1. La6SeS5 (space group C2/m): r2SCAN+rVV10 field gradient Vzz (Se) -0.33 ×10²¹ V/m², field gradient's asymmetry (Se) 0.10
2. ZnMgY<sub>3</sub> (space group Cmcm): DFT-r2SCAN field gradient Vzz (Mg) -0.24 ×10²¹ V/m², quadrupole coupling size (Mg) 1.17 MHz, highest NQR line (Mg) 0.345 MHz
3. Nb2NiOsSn2 (space group I-42d): DFT-r2SCAN field gradient Vzz (Nb) 4.43 ×10²¹ V/m², field gradient's asymmetry (Nb) 0.95, quadrupole coupling size (Nb) 34.3 MHz, highest NQR line (Nb) 5.27 MHz, field gradient Vzz (Ni) -0.74 ×10²¹ V/m², field gradient's asymmetry (Ni) 0.00
4. InAgGeO<sub>4</sub> (space group I-4): DFT-r2SCAN field gradient Vzz (Ge) 1.20 ×10²¹ V/m², field gradient's asymmetry (Ge) 0.00, quadrupole coupling size (Ge) 5.67 MHz, highest NQR line (Ge) 0.944 MHz, field gradient Vzz (O) -8.28 ×10²¹ V/m², field gradient's asymmetry (O) 0.98